Calculated properties

compound  symmetry  case  method  result
monoclinic Ca2Si3  C2/m  -  r2SCAN+rVV10  atomic volume 22.9 Å^3/atom
HfAuCu4  F-43m  -1% biaxial strain in the (001) plane  r2SCAN  density of states within about 0.2 eV of the Fermi energy 0.493 states/eV per atom; strain energy per atom 2.456 meV per atom; half-trace of the in-plane stress tensor (compression negative) -2.949 GPa